crystal & space group & case & method & remark & result \\
\hline
Bi solute at the CSL-matched Cu(111)‖Ru(0001) interface & - & interfacial solute density of one atom per 0.72 nm², 13:12 surface cells in coincidence at 16.1°, ruthenium layer strained by -2.7% and -2.7% & DFT (PBEsol) & the same calculation in r2SCAN missed its lab check; an idealized interface, with no sites tried inside the Ru; the conductor would break within itself first & Rice-Wang change in the work of separation per solute atom (negative if embrittling) (solute on the Cu fracture surface) -2.21 eV \\
InGaZnO₄ (amorphous) & - & 13 O atoms (those within 4 Å of the defect) at an O vacancy (charge 0; the missing O was bonded to 1 In, 2 Ga and 1 Zn; nearest metals In at 1.6 Å, Zn at 2.0 Å, Ga at 2.3 Å, Ga at 2.5 Å and Ga at 2.8 Å) & r2SCAN meta-GGA & not checked against measurements; a learned potential made the glass & mean initial-state O 1s binding-energy shift (relative to the same atoms without the defect) 0.13 eV \\
c-Si & - & Y interstitial defect (Yᵢ), charge +1, spin 1, about C3v symmetry, nucleus: Y with 10 Si at 2.56 to 2.87 Å, part of the defect and with the most spin & HSE06 hybrid DFT & the ground state is unsure & net spin on the atom (in its Voronoi cell) 0.338 electrons; net s spin on the atom (in its PAW sphere) 0.005 electrons; net p spin on the atom (in its PAW sphere) 0.023 electrons; net d spin on the atom (in its PAW sphere) 0.311 electrons; net f spin on the atom (in its PAW sphere) 0.001 electrons \\
atomic Cl adsorbed on Ru(0001), with a quarter layer of O in hcp hollows (2×2) & - & coverage of 0.99 nm⁻² & RPBE & - & shortest bond from adsorbate Cl to surface Ru 2.52 Å \\
reaction Zn(N(CH3)2)(C2H5)* → Zn(N(CH3)2)* + C2H5* on Mo(110) & - & - & RPBE//rev-vdW-DF2 & this method puts whole depositions too far uphill & reaction energy (each species adsorbed separately) -0.24 eV \\
wurtzite InN & P63mc & interstitial F & r2SCAN with HSE06 band edges + a hydrogenic model with r2SCAN's band mass & an unsure finite-size correction; a lower state may be missing; this method missed its lab check & transition level above valence band (0/-1) 0.05 eV; transition level below conduction band (0/-1) 0.63 eV \\
nitrogen–thallium neutral-atom pair in isolation & - & head-on approach along the lowest potential curve found, at the stated c.m. energy & scalar-relativistic r2SCAN & not checked against measurements; lacks spin-orbit coupling, which matters here & distance of closest approach (at 1 eV) 1.660 Å; distance of closest approach (at 3 eV) 1.548 Å; distance of closest approach (at 10 eV) 1.359 Å; distance of closest approach (at 30 eV) 1.155 Å; distance of closest approach (at 100 eV) 0.910 Å \\
rearranged form of amorphous Si3N4 with NH2 and NH & - & recoil ejection of NH2 from the surface, kick along the outward normal to the group NH2 as a whole, which has 1 N-Si bond to the surface and whose N lies 0.75 Å below the highest atom, 1.16 nm² cell at 0 K, one trajectory after a recoil of 6.206 eV & r2SCAN molecular dynamics & a learned potential made the glass & kinetic energy of the NH2 along the normal (at 6.34 fs) 4.51 eV; kinetic energy of the NH2 along the normal (at 15.1 fs) 2.26 eV; kinetic energy of the NH2 along the normal (at 25.6 fs) 1.08 eV; kinetic energy of the NH2 along the normal (at 42.1 fs) 0.65 eV; kinetic energy of the NH2 along the normal (at 61.12 fs) 0.47 eV \\
lone potassium atom on a free-standing one-layer 1H-MoS₂ membrane with a top-side S vacancy dimer & - & - & r2SCAN+rVV10 & this method missed its lab check & binding energy (at its deepest site, against the free atom, positive if bound) 3.05 eV; energy relative to the free atom (at the transition state for passing through) 6.39 eV; energy relative to bulk K (at its deepest site) -2.13 eV; energy relative to bulk K (at the transition state for passing through) 7.31 eV; energy relative to an adatom on the pristine sheet (at its deepest site) -1.11 eV; energy relative to an adatom on the pristine sheet (at the transition state for passing through) 8.33 eV \\
bare 2×1-reconstructed diamond(100), dimers symmetric, following oxygen adsorption to 15.8 × 10¹⁴ cm⁻² & - & reaction 1/2 O2(g) → O(surface), 1.01 nm² surface cell & rev-vdW-DF2//r2SCAN+rVV10 & r2SCAN+rVV10 missed its lab check on metals; a rebuilt layer, which a real surface needn't reach; r2SCAN+rVV10's magnetism here may be an artefact & mean reaction energy (from zero up to this coverage) -2.93 eV; mean reaction energy (from 7.9 per nm² up to this coverage) -3.03 eV \\
Dy2O3 & Ia-3 & interstitial Ta & DD-RSH-CAM & a lower state may be missing; this method missed its lab check & highest stable charge 5 e; lowest stable charge -1 e \\
polar orthorhombic (Pca21) ZrO₂ with Mg on 3.12% of the cation sites and compensating vacancies on 1.56% of the O sites & - & (001) thin film, in-plane biaxial strain +2%, one Zr₃₁MgO₆₃ quasirandom supercell, homogeneous ferroelectric switching along the polar/spacer layer-exchange path & r2SCAN+rVV10 & - & mean travel of the anions relative to the cations 0.489 Å; effective charge of an anion over its travel -1.89 e \\
baddeleyite (ZrO₂) & - & Al–vacancy complex (Al_{Zr}–V_{O}), ground-state structure at each charge state q & r2SCAN meta-GGA & not checked against measurements & lowest principal value of the elastic dipole (positive if it expands the crystal) (charge -1, Fermi level at the valence band top) -14.1 eV; middle principal value of the elastic dipole (positive if it expands the crystal) (charge -1, Fermi level at the valence band top) -3.9 eV; highest principal value of the elastic dipole (positive if it expands the crystal) (charge -1, Fermi level at the valence band top) -1.4 eV \\
reaction NiCp(NO)* + H* → Ni(NO)* + CpH* on Ni/Si-terminated NiSi(111) & - & - & RPBE//rev-vdW-DF2 & the path may rise further; a lower path, on which other bonds change too, may exist; only an estimate, as no saddle converged; further bonds break past the saddle & activation barrier from the separately adsorbed reactants 1.82 eV \\
potassium–rhenium neutral-atom pair in isolation & - & lowest-lying state found, measured from the free-atom dissociation limit & scalar-relativistic Hartree-Fock & not checked against measurements; lacks spin-orbit coupling, which matters here & interaction energy (1.6 Å apart) 16.91 eV; interaction energy (1.8 Å apart) 9.425 eV; interaction energy (2 Å apart) 5.864 eV; interaction energy (2.2 Å apart) 3.952 eV; interaction energy (2.4 Å apart) 2.750 eV; interaction energy (2.6 Å apart) 1.796 eV \\
electron-induced loss of a singly charged chlorine cation from gas-phase Sn(SiCl₃)Cl₃ leaving neutral Sn(SiCl₃)Cl₂ and 2 free electrons & - & - & ωB97M-V//ωB97X-D3(BJ) & not checked against measurements & thermochemical threshold energy at 0 K 16.63 eV \\
gas-phase reaction GaEt3 → GaHEt2 + C2H4 & - & - & transition-state theory on PBE0-D3(BJ) & not checked against measurements & log10 of the high-pressure rate constant in s⁻¹ (200 °C) -3.0; log10 of the high-pressure rate constant in s⁻¹ (300 °C) -0.2; log10 of the high-pressure rate constant in s⁻¹ (400 °C) 1.8 \\
TiC (titanium carbide) & Fm-3m & B bound to the C vacancy, B coordinated by 6 Ti & PBEsol on rescaled r2SCAN geometries & not checked against measurements & binding energy of interstitial B to the vacancy (positive if they attract, without zero-point energy) 1.26 eV; binding energy of interstitial B to the vacancy (positive if they attract, with zero-point energy from r2SCAN) 1.27 eV \\
transfer of the cyclic ligand from Ti(cyclo[CCHCHCHCHCH])* to the Al-terminated Al₃Ti(110) surface, leaving a bare Ti adatom & - & - & harmonic transition-state theory on r2SCAN+rVV10//rev-vdW-DF2 & the same calculation in rev-vdW-DF2 missed its lab check on barriers; the saddle has no imaginary mode on a rigid slab; the program warned about an electronic state & log10 of the backward rate constant in s⁻¹ (300 °C, per site at unit coverages) 9.6 \\
Ni₃Si (nickel silicide) & Pm-3m & C bound to the Ni vacancy & RPBE on rescaled r2SCAN geometries & not checked against measurements & log10 of the vacancies per host atom needed to trap half of the C (100 °C) -6.8; log10 of the vacancies per host atom needed to trap half of the C (400 °C) -4.2; log10 of the vacancies per host atom needed to trap half of the C (800 °C) -3.0 \\
polar orthorhombic (Pca21) Hf₀.₅Zr₀.₅O₂ with Pb on 3.12% of the cation sites and compensating vacancies on 1.56% of the O sites & - & relaxed lattice parameters and positions (zero stress), one Zr₁₆Hf₁₅PbO₆₃ SQS, no configurational averaging & DFT (PBEsol) & - & mean static permittivity (at fixed strain) 24.8; static permittivity along the long axis a (at fixed strain) 22.0; static permittivity along b (at fixed strain) 26.5; static permittivity along the polar axis c (at fixed strain) 26.0 \\
the gas-phase dissociative ionization e⁻ + Et2S → CH3CHSCH2CH3⁺ + H + 2 e⁻ & - & parent molecule: diethyl sulfide & ωB97M-V//ωB97X-D3(BJ) & not checked against measurements & thermochemical threshold energy at 0 K 10.18 eV \\
heavily doped GaAs (F-43m) with 3.12% substitution of Ga by Zn ([Zn] = 6.9×10²⁰ cm⁻³) & - & periodic charge-neutral doping, pristine r2SCAN lattice constants, SOC not included & LAK on r2SCAN geometries & not checked against measurements & band velocity relative to the undoped band's (corrected for the array's band folding, at the Fermi surface) 0.99; spectral weight kept by the unfolded band (at the Fermi surface) 95 %; share of the band on Zn (at the Fermi surface) 2.6 %; share of the band on the replaced atom before doping (at the Fermi surface) 0.9 % \\
abstraction Al(C₂H₅)₃(g) + CH₃(g) → Al(CH₃CH)(C₂H₅)₂(g) + CH₄(g) & - & - & PW6B95-D3(BJ)//ωB97X-D3(BJ) & - & reaction enthalpy at 298 K -57.8 kJ/mol \\
3C-SiC & - & W substituting for C (W_{C}), q = +2, W relaxed off-site, no electron–phonon scattering, defect density 1e20 cm⁻³ & PBEsol (partly with r2SCAN force constants) + T-matrix and Boltzmann transport & the same calculation in r2SCAN missed its lab check on dopants that give free carriers; the defect's scattering is probably a little low; from a small supercell, whose images affect the defect strongly & mean phonon-defect scattering rate (2 THz) 6.7 ns⁻¹; mean phonon-defect scattering rate (3 THz) 240 ns⁻¹; mean phonon-defect scattering rate (4 THz) 440 ns⁻¹; mean phonon-defect scattering rate (6 THz) 110 ns⁻¹; mean phonon-defect scattering rate (8 THz) 190 ns⁻¹; mean phonon-defect scattering rate (12 THz) 160 ns⁻¹ \\
Ru substituting for Al at the Σ7 (321)[-111] symmetric tilt grain boundary in CsCl-type RuAl & - & 1.0 solute atoms per nm² & r2SCAN + Landauer transport & this method missed its lab check on pure metals' clean boundaries; may not be converged & specific resistance added to the clean boundary's 0.010 fΩ m²; specific resistance 1.12 fΩ m²; mean electron reflection probability 60.6 %; Landauer conductance per area 0.5388 ×10¹⁵ S/m² \\
LuRuGe (lutetium ruthenium germanide) & Pnma & at the r2SCAN equilibrium geometry, lattice constants ordered b < a < c & r2SCAN+SOC & - & mean Fermi velocity 3.11 ×10⁵ m/s \\
the reaction H2* + Cl* → HCl* + H* on Si-terminated tetragonal MoSi2(112) & - & - & RPBE//rev-vdW-DF2 & not checked against measurements & reaction energy (each species adsorbed separately) 0.77 eV \\
GaN (wurtzite), B content 16.7% of cation sites & - & (0001) film, +3% epitaxial strain, one Ga₄₀B₈N₄₈ SQS supercell & DFT-LDA & not checked against measurements & lattice constant a 3.140 Å; lattice constant c 4.913 Å \\
MoP (molybdenum phosphide) & P-6m2 & unsupported Ø 1.21 nm nanowire with [2-1-10] axial orientation, made, 26 atoms per unit cell, composition Mo₁₃P₁₃ & PBEsol on rescaled r2SCAN geometries & this method missed its lab check on elements' work functions & work function 4.51 eV \\
gas-phase reaction V(NHMe)4 → VH(NHMe)3 + HN=CH2 & - & - & ωB97M(2)//PBE0-D3(BJ) & not checked against measurements & reaction enthalpy at 298 K 204.5 kJ/mol \\
dissociation of adsorbed SiCl₂N(CH₃)₂ into adsorbed N(CH₃)₂ and SiCl₂ on the Si-terminated C54 TiSi₂(111) surface & - & - & r2SCAN+rVV10//rev-vdW-DF2 & not checked against measurements & reaction energy (each species adsorbed separately) 0.41 eV \\